We ran DFT-PBE on Zn2Sc2O5 (P63/mmc) ((11-20)-plane biaxial strain: -1.5%) and found that its length of lattice vector a is 3.345 angstrom, its cell parameter along the c axis is 22.78 angstrom, its volumetric mass density is 4.458 g/cm³, its average nearest-neighbor distance ⟨d_NN⟩ is 1.999 angstrom, its shortest bond length from Zn to its first coordination sphere is 1.969 angstrom and its maximum first-shell Zn–neighbour separation r_max is 2.043 angstrom.

When SnSiO4 (P21) ((010)-plane biaxial strain: -1%) is calculated with DFT-PBEsol, the length of lattice vector a is 5.277 angstrom, the length of lattice vector b is 4.247 angstrom, the cell parameter along the c axis is 7.729 angstrom, the volumetric mass density is 4.042 g/cm³, the average nearest-neighbor distance ⟨d_NN⟩ is 1.744 angstrom and the shortest bond length from Si to its first coordination sphere is 1.623 angstrom.

When VSnS3Se (P3m1) is calculated with PBE+D3(BJ), the length of lattice vector a is 3.502 angstrom, the cell parameter along the c axis is 11.68 angstrom, the volumetric mass density is 4.617 g/cm³, the average nearest-neighbor distance ⟨d_NN⟩ is 2.488 angstrom, the shortest bond length from Se to its first coordination sphere is 2.548 angstrom and the maximum first-shell Se–neighbour separation r_max is 2.548 angstrom.

We ran DFT-PBE on Zn4S2SeTe (P3m1) (P3m1 order with 20% unlike pairs) and found that its length of lattice vector a is 4.031 angstrom, its cell parameter along the c axis is 13.23 angstrom, its volumetric mass density is 4.746 g/cm³ and its average nearest-neighbor distance ⟨d_NN⟩ is 2.424 angstrom.

When PtNiSi2 (Pmn21) (-0.5% strain applied along the [010] axis) is calculated with DFT-PBEsol, the length of lattice vector a is 3.485 angstrom, the length of lattice vector b is 5.333 angstrom, the cell parameter along the c axis is 5.780 angstrom, the volumetric mass density is 9.582 g/cm³, the average nearest-neighbor distance ⟨d_NN⟩ is 2.345 angstrom and the shortest bond length from Pt to its first coordination sphere is 2.341 angstrom.

We ran DFT-PBE on CdHg3S2Se2 (P3m1) (at 8 GPa) and found that its length of lattice vector a is 4.140 angstrom, its cell parameter along the c axis is 13.54 angstrom, its volumetric mass density is 7.735 g/cm³, its average nearest-neighbor distance ⟨d_NN⟩ is 2.521 angstrom and its Hg-site bond length averaged over the 4 nearest neighbours is 2.539 angstrom.

We ran DFT-PBE on Ga2Al2GeO8 (Cm) and found that its length of lattice vector a is 12.16 angstrom, its length of lattice vector b is 2.995 angstrom, its cell parameter along the c axis is 9.389 angstrom, its volumetric mass density is 4.667 g/cm³, its average nearest-neighbor distance ⟨d_NN⟩ is 1.844 angstrom and its ∠(a, c) of the conventional cell is 124.9 degrees.

We ran DFT-PBEsol on Li2Ag4O3 (P-3m1) (at 4 GPa) and found that its length of lattice vector a is 3.026 angstrom, its cell parameter along the c axis is 13.50 angstrom, its volumetric mass density is 7.656 g/cm³, its average nearest-neighbor distance ⟨d_NN⟩ is 2.139 angstrom, its shortest bond length from Li to its first coordination sphere is 1.882 angstrom and its maximum first-shell Li–neighbour separation r_max is 1.882 angstrom.